C5 Ge3 Mo4 Zr4 (P-3m1) | linear response in r2SCAN | electron-phonon coupling λ in r2SCAN: 0.86